formula; space group; system; measured; theory; remark; highest-frequency Γ mode without LO–TO splitting [1/cm]
tetragonal ScAlN2; P4/mmm, no. 123; (001) biaxial strain, ε = +2.4%; -; DFT (PBEsol); without LO-TO splitting; 648
monoclinic Rb2SnF2Cl4; C2/m, no. 12; -; -; HSE06 hybrid DFT; "doubtful: two programs disagree under PBEsol; without LO-TO splitting"; 535
trigonal In3AlSb4; P3m1, no. 156; -; -; r2SCAN meta-GGA; without LO-TO splitting; 308
rhombohedral indium(II) selenide; R-3m, no. 166; -; InSe (γ (3R), R3m): highest zone-centre phonon = 225 cm⁻¹ (single crystal, A1 nonpolar mode, Raman scattering); rVV10; without LO-TO splitting; 210
WNbGeSi3; P4/mmm; -; -; PET-OMAD-S (machine-learned potential); without LO-TO splitting; 396
tetragonal VPd2Au; P4/mmm, no. 123; uniaxially strained by +0.75% along [100]; -; SevenNet-0 (machine-learned potential); without LO-TO splitting; 229
rhombohedral Ge3Si2; R-3m, no. 166; (0001) biaxial strain, ε = +4.5%; -; r2SCAN meta-GGA; without LO-TO splitting; 426
rhombohedral InB4As2P3; R3m, no. 160; -; -; DFT (PBEsol); without LO-TO splitting; 752
trigonal SnSiC; P-3m1, no. 164; at the lattice parameters of GeSiC; -; DFT (PBEsol); without LO-TO splitting; 1012
trigonal MnSF; P3m1, no. 156; -; -; rVV10; "not the ground state; without LO-TO splitting"; 319
cubic K2NaAuF6; Fm-3m, no. 225; -; -; DFT (PBEsol); "doubtful: the cells may be in different spin or electronic states, so their differences needn't come from the stated change; without LO-TO splitting"; 497
cubic La3YO; Pm-3m, no. 221; at a pressure of 1.5 GPa; -; HSE06 hybrid DFT; without LO-TO splitting; 281